DFT results

| Crystal | Space group | Functional | Remark | Highest-frequency Γ mode without LO–TO splitting [1/cm] |
|---|---|---|---|---|
| In2GeCl2Br2 | Immm | r2SCAN+rVV10 | without LO-TO splitting | 213 |